| formula | case | functional | remark | Ir 4f7/2 XPS peak position on a Fermi-referenced binding-energy scale calibrated with one measured line [eV] | Ir 4f7/2 binding energy shift relative to the substrate peak [eV] |
|---|---|---|---|---|---|
| bare Ir(111) | surface Ir atom (bonded to 9 Ir, and to Cl of the adsorbate; level with the adsorbate-free surface's top heavy atom; one of 6 alike) beside the adsorbed product of the step TiCl3* → TiCl2* + Cl* (earlier: TiCl4 dissociates at its bond to Cl), coverage 0.98 per nm² | PBEsol ΔSCF on r2SCAN+rVV10 geometries | its lab check passed, but had no case like this; the product may have lower forms | 60.48 | -0.33 |